orthorhombic CdN2H6Br2 [Cmm2, #35] was studied in the Bethe-Salpeter equation (on r2SCAN's bands), where its S1 exciton binding energy (BSE) equals 0.475 eV, its energy offset ΔE of the lowest optically bright exciton from the lowest singlet state equals 107 meV, its energy spacing from the lowest singlet exciton (S1) to the first nondark one equals 107 meV, its total oscillator strength of the lowest bright exciton equals 0.73 per nm³, its oscillator strength of the first bright exciton along its strongest polarization direction equals 2.2 per nm³ and its singlet–triplet exchange splitting of the lowest exciton equals 289.6 meV.

rhombohedral barium selenite [R3m, #160] was studied in the Bethe-Salpeter equation (on r2SCAN's bands), where its S1 exciton binding energy (BSE) equals 0.336 eV, its energy offset ΔE of the lowest optically bright exciton from the lowest singlet state equals 0.000 meV and its total oscillator strength of the lowest bright exciton equals 1.10 per nm³.